DFT results

Within SevenNet-l3i5 (machine-learned potential), Ca2Fe2Ge2N (C2/m) is found to have an enthalpy of formation of -0.6 eV atom⁻¹.

SrCaAg₃ (Cmcm) was studied in r²SCAN+SOC (remark: doubtful: it includes the strain energy of another functional's geometry), where its enthalpy of formation equals -0.3 eV atom⁻¹.